DFT results

Task: estimate the optB88-vdW//rev-vdW-DF2 result for the reaction Mo(N(CH3)2)* → Mo* + N(CH3)2* on Mo(110) (remark: the same calculation in rev-vdW-DF2 missed its lab check).
Answer: forward barrier Ea,fwd, referenced to the adsorbed reactant 0.48 eV